{"formula": "FrOsF6", "sg": "R-3m, rhombohedral", "xc": "r²SCAN+D3(BJ)-ATM", "remark": "doubtful", "effective mass of electrons [m₀]": 5.64}
{"formula": "BiRhI6", "sg": "C2, monoclinic", "xc": "r²SCAN+D3(BJ)", "cell parameter a [Å]": 7.308, "cell length b [Å]": 12.66, "length of lattice vector c [Å]": 7.117, "volumetric mass density [g/cc]": 5.739, "⟨d_NN⟩ [Å]": 2.743, "conventional-cell β [°]": 109.4}
{"formula": "HfSi2C3", "sg": "P3m1, trigonal", "xc": "MACE-MPA-0 (machine-learned potential)", "cell volume per atom [A^3/atom]": 12.4}
{"formula": "strontium monoaluminate", "sg": "P21/m, monoclinic", "xc": "r2SCAN", "highest Γ-point phonon frequency of the simulation cell [cm⁻¹]": 707.7}